DFT results

| compound | symmetry | theory | result |
|---|---|---|---|
| CuIn2 | P4/mmm | DFT (PBEsol) | V/N 19.9 A^3/atom |
| Li2Ge2NbB3O12 | I-4 | r2SCAN meta-GGA | V/N 11.1 A^3/atom |
| ordered K0.5Na2.5As | R-3m | r2SCAN meta-GGA | V/N 23.4 A^3/atom |
| Y2PtAu | Fm-3m | DFT (PBEsol) | magnetization M 0.00 μ_B/atom |